First-principles data

We ran r²SCAN on hexagonal V4AuAlC2 [P-6m2] and found that its density of states within about 0.2 eV of the Fermi level is 0.496 states/eV per atom.